amorphous SiO$_2$ with 4.1 OH groups/nm², Cl atom (bonded to Nb; Cl-Nb 2.33 Å; one of 4 alike) of intact adsorbed NbCl5, adsorption density 0.69 nm⁻²
functional: r²SCAN ΔSCF on r²SCAN+rVV10 geometries
remark: not checked against measurements; one small patch, and a learned potential made the glass; the surface is metastable, as it has a lower form
core-level Cl 2p3/2 binding-energy shift (relative to Cl bonded to Nb in gaseous NbCl5, 2.32 Å from its heavy neighbour): -0.94 eV
initial-state part of the Cl 2p3/2 shift (relative to Cl bonded to Nb in gaseous NbCl5, 2.32 Å from its heavy neighbour): -0.33 eV
final-state (screening) part of the Cl 2p3/2 shift (relative to Cl bonded to Nb in gaseous NbCl5, 2.32 Å from its heavy neighbour): -0.61 eV

HF-induced splitting of Si(OSiH$_3$)$_3$-OSiH$_3$ (SiO$_2$ model cluster) at its Si–O bond under aqueous conditions, associative pathway, 3 additional explicit waters, etchant concentration 1 mol/L
functional: r²SCAN-D4/SMD//B3LYP-D4
remark: this method missed its lab check
Gibbs energy barrier at 25 °C (largest rise from the reactants or any minimum reached first): 60.2 kJ/mol
log10 of the Eyring rate per bond in s⁻¹ (25 °C, 1 mol/L of etchant): 2.3

ZrO$_2$ (polar orthorhombic, Pca2_1) co-doped with Al on 12.5% and Si on 6.25% of cation sites, with charge-compensating vacancies on 3.12% of the O sublattice, σ = 0, single SQS configuration, Zr$_{26}$Al$_4$Si$_2$O$_{62}$
functional: PBEsol
remark: not checked against measurements; the polar phase is strongly distorted
mean optical permittivity: 5.12

m-zirconium dioxide, interstitial C (C$_{\mathrm{i}}$), defect charge of +4
functional: r2SCAN
Bader charge of O (one atom 4.6 Å from the defect's centre): -1.33 e

CoBe$_{12}$ in I4/mmm, No. 139
functional: r2SCAN
lattice constant a: 7.144 Å
lattice constant c: 4.077 Å
measured: a = 7.237, c = 4.249 Å (ThMn12 type)

one H atom interacting with a free-standing 1H-WS$_2$ monolayer containing one V_S on its top face
functional: r²SCAN+rVV10
remark: r2SCAN+rVV10 missed the one such barrier measured
barrier to pass through the sheet from where it lands (from above): 2.34 eV
barrier to pass through the sheet from where it lands (from below): 0.78 eV
energy relative to the free atom (at the transition state for passing through): -0.16 eV
energy relative to ½ H2 (at the transition state for passing through): 2.17 eV

RP-structured Sr$_2$TiO$_4$, coherently strained (001) film, biaxial ε$_∥$ = +2%, I4/mmm symmetry
functional: r²SCAN+rVV10
remark: not checked against measurements
share of O in the valence band edge: 0.98
share of Ti in the conduction band edge: 0.95

clean Cu(111) surface, reaction IiPr → C9H15N2* + H* (by C-H scission; IiPr = 1,3-diisopropylimidazol-2-ylidene), A = 1.48 nm², P = 10 Pa
functional: transition-state theory on rev-vdW-DF2//r²SCAN+rVV10
remark: this method missed its lab check on sticking probabilities
Arrhenius activation energy of the reaction from the adsorbed state (250 °C): 1.29 eV
log10 of the rate constant of the reaction from the adsorbed state in s⁻¹ (250 °C): 0.1
log10 of the reverse rate constant in s⁻¹ (250 °C): 6.6
log10 of the reaction probability per collision (250 °C): -0.2